- hexagonal intermetallic La3RuGa2Zn3 in P-62m, hexagonal: PET-OMat-S (machine-learned potential) lowest ω_opt(Γ) (< 0 if imaginary) 61.73 cm⁻¹
- Hf2RuAl3 in P63/mmc: HSE lowest ω_opt(Γ) (< 0 if imaginary) 71.62 cm⁻¹